DFT results

At the DD-PBE0 on HSE06 geometries level, a Cd–F defect pair (Cd_Ga–Fᵢ) in GaN (charge -1, spin 1/2, about C1 symmetry, nucleus: Ga with 4 N at 1.88 to 1.95 Å, 1.88 Å from the atom with the most spin) (remark: the isotropic part lacks core polarization) shows an isotropic ⁶⁹Ga hyperfine coupling a of -114 MHz and an axial ⁶⁹Ga hyperfine coupling b (A∥ = a + 2b) of 6.20 MHz.
At the DD-PBE0 on HSE06 geometries level, a Ca–In defect pair (Ca_Ga–In_Ga) in β-Ga₂O₃ (charge 0, spin 1/2, on the Ga site with 6 O at a mean 2.00 Å and the Ga site with 6 O at a mean 2.00 Å, about C1 symmetry, nucleus: Ga with 6 O at 1.94 to 2.08 Å, 4.39 Å from the atom with the most spin) (remark: the isotropic part lacks core polarization) shows an isotropic ⁶⁹Ga hyperfine coupling a of -8.16 MHz and an axial ⁶⁹Ga hyperfine coupling b (A∥ = a + 2b) of 0.71 MHz.